Computed values

| formula | symmetry | case | method | result |
|---|---|---|---|---|
| CuO | P4_2/mmc | uniaxial strain ∥ [001]: -1.2% | CHGNet 0.3.0 (machine-learned potential) | E(ε) − E(0) 0.931 meV atom⁻¹; longitudinal stress in uniaxial tension (+) or compression (−) -2.112 GPa |
| KNbO3 | Amm2 | +1.5% shear strain between [001] and [010] | DFT-PBE | E(ε) − E(0) 0.124 meV atom⁻¹; τ_shear 0.197 GPa |